First-principles data

Crystal & Space group & System & Theory & Remark & Result \\
\hline
Al4PAs3 & Pmm2 & - & MACE-MPA-0 (machine-learned potential) & - & mean atomic volume 22.7 Å³ per atom \\
SnCO4 & Cc & - & PW91 & - & effective mass of electrons 0.66 mₑ \\
Ta$_{3}$Nb$_{2}$VN$_{6}$ & P3 & (0001) in-plane biaxial strain of +1.2% & DFT-PBE & - & mean atomic volume 11.4 Å³ per atom \\
ReMoS3Se & P3m1 & - & DFT (LDA) & doubtful: it includes the strain energy of another functional's geometry & formation energy -0.73 eV/atom \\